Pb2SeS, isolated sheet / r2SCAN (remark: doubtful: the cell and its end members may not have kept one structure) / mixing energy relative to isostructural PbSe and PbS sheets 10.17 meV per atom
rhombohedral Bi in R-3m, (0001) surface, 7.7 Å film / PBE (remark: doubtful: it includes the strain energy of another functional's geometry) / surface energy 0.1 J m⁻² [measured: Bi (phase not stated): mean surface energy = 0.5 J/m² (513 K)]
wurtzite AlP, (11-20) face, film thickness 11.7 Å / PBE+rVV10L / CBM depth below vacuum 3.9 eV
monoclinic Ga4SnO8 in #12, Al dopant on a Ga site (4-fold site), 1 in every 8 substituted / r2SCAN+rVV10 (remark: doubtful: it includes the strain energy of another functional's geometry) / substitution energy E_sub -3.0 eV
hexagonal TaC in #186, (11-20) face, film thickness 8.6 Å / PBEsol / workfunction 4.1 eV [measured: TaC (Fm-3m): work function = 3.7 eV (vacuum work function)]
tetragonal Pd3Ag in #139 / PBEsol / cell volume per atom 15 A^3/atom
CdMgTe2 in P3m1, (11-20) surface, 11.4 Å film / PBE / ionisation energy 5.6 eV
monoclinic HfZr2TiO8 in #6, N dopant on an O site (site 6 of 8), 1 in every 16 substituted / PBEsol / substitution energy E_sub 5.7 eV
Hg2Ga2Se3Te in P3m1, Cd substituting for Hg (1-fold site), 25% Cd / PBE+D3 / average DOS within approximately ±0.4 eV of the Fermi level 0.435 states/eV per atom
monoclinic B6N5P in #8, C dopant on a N site (site 3 of 5), 1 in every 15 substituted / MACE-MPA-0 (machine-learned potential) / substitution energy E_sub 1.7 eV
monoclinic FeNiB2 in #11, neutral vacancy on the B sublattice (site 2 of 2), 32-atom supercell, elemental reference states / PBE (remark: doubtful: it includes the strain energy of another functional's geometry) / energy of formation 1.1 eV
tetragonal Ti2Cu in #139, (001) face, film thickness 15.9 Å / PBEsol / workfunction 4.1 eV
trigonal Si2CGe in #156, N dopant on a C site (site 2 of 2), 1 in every 8 substituted / PET-MAD-S 1.6 (machine-learned potential) / substitution energy E_sub 0.3 eV
tetragonal SrAu2O4 in #88, neutral Au self-interstitial, supercell size: 28 atoms / PBE (remark: doubtful: the moment doesn't fit the electron count, so bands are partly filled on this k-mesh) / computed width of the largest electronic gap close to EF 1.344 eV / computed gap between the highest occupied and lowest unoccupied levels 0.000 eV
SrCuZnGe2 in I-4m2 / PET-OMat-S (machine-learned potential) / bulk modulus 61 GPa
triclinic Mg3ZnSi4N8 in #1 / MACE-MPA-0 (machine-learned potential) / cell volume per atom 11 A^3/atom